r2SCAN run on FeB-type hafnium monosilicide finished: main component V_zz of the EFG tensor at Hf = -4.15 ×10²¹ V/m², Hf quadrupolar asymmetry parameter η_Q = 0.42, unsigned quadrupole coupling constant (QCC) of Hf = 338 MHz, highest ν_NQR(Hf) = 71.1 MHz, main component V_zz of the EFG tensor at Si = -1.78 ×10²¹ V/m², Si quadrupolar asymmetry parameter η_Q = 0.22
r2SCAN run on ScIn₂Sn (P4/mmm) finished: main component V_zz of the EFG tensor at Sc = 0.54 ×10²¹ V/m², Sc quadrupolar asymmetry parameter η_Q = 0.00, unsigned quadrupole coupling constant (QCC) of Sc = 2.88 MHz, highest ν_NQR(Sc) = 0.616 MHz, main component V_zz of the EFG tensor at In = 6.88 ×10²¹ V/m², In quadrupolar asymmetry parameter η_Q = 0.63
r2SCAN run on YCuOSe (P4/nmm) finished: main component V_zz of the EFG tensor at O = 0.94 ×10²¹ V/m², O quadrupolar asymmetry parameter η_Q = 0.00, unsigned quadrupole coupling constant (QCC) of O = 0.583 MHz, highest ν_NQR(O) = 0.175 MHz, main component V_zz of the EFG tensor at Se = 2.40 ×10²¹ V/m², Se quadrupolar asymmetry parameter η_Q = 0.00
r2SCAN run on SrAuScSe₃ (P2₁/m) finished: main component V_zz of the EFG tensor at Sr = 2.64 ×10²¹ V/m², Sr quadrupolar asymmetry parameter η_Q = 0.27, unsigned quadrupole coupling constant (QCC) of Sr = 19.5 MHz, highest ν_NQR(Sr) = 3.23 MHz, main component V_zz of the EFG tensor at Sc = -1.29 ×10²¹ V/m², Sc quadrupolar asymmetry parameter η_Q = 0.73
r2SCAN run on Y3Ni8Al (R3m) finished: main component V_zz of the EFG tensor at Al = -0.43 ×10²¹ V/m², Al quadrupolar asymmetry parameter η_Q = 0.00, unsigned quadrupole coupling constant (QCC) of Al = 1.53 MHz, highest ν_NQR(Al) = 0.460 MHz
r²SCAN+U run on Ca₂TaVO₆ (P2₁/c) finished: main component V_zz of the EFG tensor at Ca = -2.07 ×10²¹ V/m², Ca quadrupolar asymmetry parameter η_Q = 0.28, unsigned quadrupole coupling constant (QCC) of Ca = 2.05 MHz, highest ν_NQR(Ca) = 0.435 MHz, main component V_zz of the EFG tensor at Ta = -10.6 ×10²¹ V/m², Ta quadrupolar asymmetry parameter η_Q = 0.68
r²SCAN+rVV10 run on RbTl2InCl4 (P2/m) finished: main component V_zz of the EFG tensor at Rb = -0.33 ×10²¹ V/m², Rb quadrupolar asymmetry parameter η_Q = 0.80, unsigned quadrupole coupling constant (QCC) of Rb = 1.05 MHz, highest ν_NQR(Rb) = 0.580 MHz, main component V_zz of the EFG tensor at In = -0.24 ×10²¹ V/m², In quadrupolar asymmetry parameter η_Q = 0.51
r2SCAN run on Na₆Mg(SO₄)₄ (P2₁/c) finished: main component V_zz of the EFG tensor at Mg = 0.87 ×10²¹ V/m², Mg quadrupolar asymmetry parameter η_Q = 0.69, unsigned quadrupole coupling constant (QCC) of Mg = 4.18 MHz, highest ν_NQR(Mg) = 1.16 MHz
r²SCAN+U run on Fe2P2O7 (P-1) finished: main component V_zz of the EFG tensor at Fe = 15.1 ×10²¹ V/m², Fe quadrupolar asymmetry parameter η_Q = 0.45, main component V_zz of the EFG tensor at P = 6.52 ×10²¹ V/m², P quadrupolar asymmetry parameter η_Q = 0.02
r2SCAN run on CdPtUO₆ (P-31c) finished: main component V_zz of the EFG tensor at Cd = -1.76 ×10²¹ V/m², Cd quadrupolar asymmetry parameter η_Q = 0.00, main component V_zz of the EFG tensor at U = 31.5 ×10²¹ V/m², U quadrupolar asymmetry parameter η_Q = 0.00, main component V_zz of the EFG tensor at O = 11.2 ×10²¹ V/m², O quadrupolar asymmetry parameter η_Q = 0.50
r2SCAN run on Sc₂PdAl₃ (P6₃/mmc) finished: main component V_zz of the EFG tensor at Sc = -0.41 ×10²¹ V/m², Sc quadrupolar asymmetry parameter η_Q = 0.00, unsigned quadrupole coupling constant (QCC) of Sc = 2.20 MHz, highest ν_NQR(Sc) = 0.472 MHz, main component V_zz of the EFG tensor at Pd = 1.91 ×10²¹ V/m², Pd quadrupolar asymmetry parameter η_Q = 0.00
r2SCAN run on BaIr2AsP (I4mm) finished: main component V_zz of the EFG tensor at Ba = -8.00 ×10²¹ V/m², Ba quadrupolar asymmetry parameter η_Q = 0.00, unsigned quadrupole coupling constant (QCC) of Ba = 45.6 MHz, highest ν_NQR(Ba) = 22.8 MHz, main component V_zz of the EFG tensor at As = -5.12 ×10²¹ V/m², As quadrupolar asymmetry parameter η_Q = 0.00
r2SCAN run on niobium dioxyfluoride (P2₁2₁2₁) finished: main component V_zz of the EFG tensor at Nb = -7.06 ×10²¹ V/m², Nb quadrupolar asymmetry parameter η_Q = 0.09, unsigned quadrupole coupling constant (QCC) of Nb = 54.6 MHz, highest ν_NQR(Nb) = 9.10 MHz, main component V_zz of the EFG tensor at F = 8.62 ×10²¹ V/m², F quadrupolar asymmetry parameter η_Q = 0.41
r2SCAN run on NiCuAu (C2/m) finished: main component V_zz of the EFG tensor at Ni = -3.15 ×10²¹ V/m², Ni quadrupolar asymmetry parameter η_Q = 0.06, unsigned quadrupole coupling constant (QCC) of Ni = 12.4 MHz, highest ν_NQR(Ni) = 6.18 MHz, main component V_zz of the EFG tensor at Cu = 0.22 ×10²¹ V/m², Cu quadrupolar asymmetry parameter η_Q = 0.45
r2SCAN run on MgH₂Se₂O₈ (P2₁/c) finished: main component V_zz of the EFG tensor at Mg = 0.50 ×10²¹ V/m², Mg quadrupolar asymmetry parameter η_Q = 0.15, unsigned quadrupole coupling constant (QCC) of Mg = 2.40 MHz, highest ν_NQR(Mg) = 0.715 MHz, main component V_zz of the EFG tensor at H = 2.90 ×10²¹ V/m², H quadrupolar asymmetry parameter η_Q = 0.19
r2SCAN run on Ca₂Ru₂SnSi (P4mm) finished: main component V_zz of the EFG tensor at Ru = 7.82 ×10²¹ V/m², Ru quadrupolar asymmetry parameter η_Q = 0.18, unsigned quadrupole coupling constant (QCC) of Ru = 86.9 MHz, highest ν_NQR(Ru) = 25.9 MHz, main component V_zz of the EFG tensor at Sn = -4.27 ×10²¹ V/m², Sn quadrupolar asymmetry parameter η_Q = 0.00
r2SCAN run on Rb₂GeTe₃O₁₂ (R-3m) finished: main component V_zz of the EFG tensor at Rb = 0.88 ×10²¹ V/m², Rb quadrupolar asymmetry parameter η_Q = 0.00, unsigned quadrupole coupling constant (QCC) of Rb = 2.83 MHz, highest ν_NQR(Rb) = 1.42 MHz, main component V_zz of the EFG tensor at Ge = -0.88 ×10²¹ V/m², Ge quadrupolar asymmetry parameter η_Q = 0.00
r2SCAN run on Rh₃ZnGa₂ (P4/mmm) finished: main component V_zz of the EFG tensor at Zn = 0.74 ×10²¹ V/m², Zn quadrupolar asymmetry parameter η_Q = 0.00, unsigned quadrupole coupling constant (QCC) of Zn = 2.18 MHz, highest ν_NQR(Zn) = 0.654 MHz, main component V_zz of the EFG tensor at Ga = -0.33 ×10²¹ V/m², Ga quadrupolar asymmetry parameter η_Q = 0.00
r2SCAN run on NiPd₂Cu₂ (C2/m) finished: main component V_zz of the EFG tensor at Ni = -3.31 ×10²¹ V/m², Ni quadrupolar asymmetry parameter η_Q = 0.26, unsigned quadrupole coupling constant (QCC) of Ni = 13.0 MHz, highest ν_NQR(Ni) = 6.55 MHz, main component V_zz of the EFG tensor at Pd = -2.75 ×10²¹ V/m², Pd quadrupolar asymmetry parameter η_Q = 0.24
r2SCAN run on SrFeIrP₂ (I-4m2) finished: main component V_zz of the EFG tensor at P = 1.83 ×10²¹ V/m², P quadrupolar asymmetry parameter η_Q = 0.65
r2SCAN run on CaHf₂N₃ (P6₃/mmc) finished: main component V_zz of the EFG tensor at Ca = -3.66 ×10²¹ V/m², Ca quadrupolar asymmetry parameter η_Q = 0.00, unsigned quadrupole coupling constant (QCC) of Ca = 3.61 MHz, highest ν_NQR(Ca) = 0.774 MHz, main component V_zz of the EFG tensor at Hf = 4.29 ×10²¹ V/m², Hf quadrupolar asymmetry parameter η_Q = 0.00
r2SCAN run on Sr₄GaTaO₈ (Cmmm) finished: main component V_zz of the EFG tensor at Ga = -3.80 ×10²¹ V/m², Ga quadrupolar asymmetry parameter η_Q = 0.00, unsigned quadrupole coupling constant (QCC) of Ga = 15.7 MHz, highest ν_NQR(Ga) = 7.85 MHz, main component V_zz of the EFG tensor at Ta = 9.07 ×10²¹ V/m², Ta quadrupolar asymmetry parameter η_Q = 0.14
r²SCAN+rVV10 run on K₂TlPaS₄ (P2/m) finished: main component V_zz of the EFG tensor at Tl = -5.78 ×10²¹ V/m², Tl quadrupolar asymmetry parameter η_Q = 0.73, main component V_zz of the EFG tensor at Pa = 29.2 ×10²¹ V/m², Pa quadrupolar asymmetry parameter η_Q = 0.91
r2SCAN run on rutile niobium dioxide finished: main component V_zz of the EFG tensor at Nb = -3.40 ×10²¹ V/m², Nb quadrupolar asymmetry parameter η_Q = 0.60, unsigned quadrupole coupling constant (QCC) of Nb = 26.3 MHz, highest ν_NQR(Nb) = 4.25 MHz, main component V_zz of the EFG tensor at O = -1.32 ×10²¹ V/m², O quadrupolar asymmetry parameter η_Q = 0.76